Task: estimate the r2SCAN+rVV10 result for a C atom (in C2H8NSi; bonded to 3 H and N; one of 2 alike) of the adsorbed product of the step O-SiH(NMe2)2* → O-SiH2(NMe2)* + MeN=CH2 (earlier: SiH(NMe2)3 binds at O-H and loses NMe2 as HNMe2) on non-crystalline SiO2 carrying 4.1 OH per nm² of surface (coverage 0.69 per nm²) (remark: one small patch, and a learned potential made the glass; the surface is metastable, as it has a lower form; the product may have lower forms).
Answer: minimum C–H bond length 1.09 angstrom, maximum bond distance r_max(C–H) 1.10 angstrom, r(C-N) 1.47 angstrom and height h above the top non-H atom of the adsorbate-free slab -0.6 angstrom

Task: estimate the LAK on r2SCAN geometries result for an In atom (bonded to 6 O; 3.78 Å from the defect) at interstitial H (charge -1; as H on metal; nearest metals Ga at 1.6 Å, In at 2.5 Å, In at 2.5 Å, Zn at 2.6 Å and Ga at 2.6 Å) in low-density amorphous structure of InGaZnO4 at 5.53 grams per cubic centimetre (remark: such values missed their lab check, which had only other elements; a learned potential made the glass; usually not the lowest form at this charge).
Answer: ¹¹⁵In NQCC (C_Q) 207 MHz

Q: What does r2SCAN+rVV10 give for the band of the O-H stretch of weakly hydrogen-bonded OH bonded to two Hf (one mode per cell) at the reacting site after the step O-H* + HfI4 → O-HfI3* + HI on hydroxylated monoclinic HfO2(-111), with 2.3 terminal OH and 2.3 bridging OH per nm² (1.3 nm² cell) (remark: the product may have lower forms)?
A: The mean bond distance of the stretching bonds is 0.973 angstrom, the interatomic force constant along the bond axis, from the Cartesian Hessian is 44.0 eV/Å² and the dHB(H···I) is 2.70 angstrom.

Task: estimate the r2SCAN (VASP) result for Ga_Si at the ISF on the (111) plane in Si [Fd-3m, cubic] (charge 0, with its carrier, as in a heavily doped crystal) (remark: not checked against measurements; may be wrong, to judge by measurements).
Answer: E_seg at the site nearest the fault plane, negative for binding -0.119 eV

Task: estimate the RPBE//rev-vdW-DF2 result for the reaction CH3CC* → CH2CC* + H* on Ru(10-15).
Answer: energy barrier for the surface reaction from the adsorbed initial state 0.54 eV

Task: estimate the optB88-vdW//r2SCAN+rVV10 result for the reaction [C4H9S]* + Mo(NtBu)2(NMe2)2 → NMe2* + [C4H9S]Mo(NtBu)2(NMe2) (Mo(NtBu)2(NMe2)2 = bis(tert-butylimido)bis(dimethylamido)molybdenum) at a full inhibitor layer of butanethiol (bound by BuSH → C4H9S* + ½ H2; 5.9 per nm²) on bare Mo(110) slab (1.54 nm² cell) (remark: not checked against measurements; a surface atom is drawn up, over an unknown barrier; an inhibitor lifts off the surface, over an unknown barrier; from a constrained structure, not a true saddle).
Answer: transition-state level, with the zero of energy at the separated reactants 7.44 eV and transition-state energy relative to the adsorbed state 8.35 eV